Calculated properties

crystal, case, theory, remark, thermochemical onset at 0 K [eV]
electron-impact cracking of SiBr2I2 gas to SiBrI2⁺ + Br + 2e⁻, -, PBE0-D3(BJ)//ωB97X-D3(BJ), not checked against measurements, 10.97
the gas-phase dissociative electron attachment e⁻ + SiH3(OtBu) → SiH2(OtBu) + H⁻, -, B2GP-PLYP-D3(BJ)//ωB97X-D3(BJ), not checked against measurements, 3.32
"process e⁻ + Ga(GeH3)Cl2 → GaCl2⁻ + GeH3 (DEA, gas phase)", -, B2GP-PLYP-D3(BJ)//ωB97X-D3(BJ), not checked against measurements, -0.13
"process e⁻ + Mo(CO)2(PH3) → Mo(CO)2⁻ + PH3 (DEA, gas phase)", -, r²SCAN-D4//ωB97X-D3(BJ), not checked against measurements, 0.54
reaction Pt(O2CH)(g) + e⁻ → Pt⁺(g) + O2CH⁻(g) + e⁻, -, r²SCAN-D4//ωB97X-D3(BJ), "not checked against measurements; includes a large, rough spin-orbit shift", 8.99
gas-phase dissociative ionization e⁻ + PdCl2(PMe3) → PdCl(PMe3) + Cl⁺ + 2 e⁻, -, B2GP-PLYP-D3(BJ)//ωB97X-D3(BJ), not checked against measurements, 16.30
electron-impact cracking of SrH2 gas to SrH⁺ + H + 2e⁻, -, PBE0-D3(BJ)//ωB97X-D3(BJ), not checked against measurements, 7.56
the gas-phase dissociative electron attachment e⁻ + GeCl3(NC4H8) → GeCl2(NC4H8)⁻ + Cl, ligand: pyrrolidino, ωB97M-V//ωB97X-D3(BJ), not checked against measurements, 0.71
gas-phase dissociative ionization e⁻ + SiCl2(NMe2) → SiCl(NMe2) + Cl⁺ + 2 e⁻, -, r²SCAN-D4//ωB97X-D3(BJ), not checked against measurements, 15.98
the gas-phase dissociative ionization e⁻ + AlH(NMe2)2 → Al(NMe2)2 + H⁺ + 2 e⁻, -, r²SCAN-D4//ωB97X-D3(BJ), not checked against measurements, 17.12
the gas-phase dissociative electron attachment e⁻ + AsClBr → AsBr + Cl⁻, -, ωB97M-V//ωB97X-D3(BJ), not checked against measurements, -0.44
gas-phase dissociative electron attachment e⁻ + GeCl3(NEt2) → GeCl2(NEt2) + Cl⁻, -, PBE0-D3(BJ)//ωB97X-D3(BJ), not checked against measurements, 0.16
"process e⁻ + SnCl3(NiPr2) → SnCl3⁻ + NiPr2 (DEA, gas phase)", -, ωB97M-V//ωB97X-D3(BJ), not checked against measurements, -1.54
dissociative electron attachment to gas-phase CH2FCHF yielding H⁻ and CH2FCF, "parent molecule: 1,2-difluoroethyl radical", CCSD(T)//ωB97X-D3(BJ), not checked against measurements, 3.07
ion-pair production in the gas phase (e + ZnHBr → ZnH⁺ + Br⁻ + e), -, r²SCAN-D4//ωB97X-D3(BJ), not checked against measurements, 8.85
the gas-phase dissociative electron attachment e⁻ + TaCl5(SMe2) → TaCl4(SMe2)⁻ + Cl, -, B2GP-PLYP-D3(BJ)//ωB97X-D3(BJ), not checked against measurements, 2.15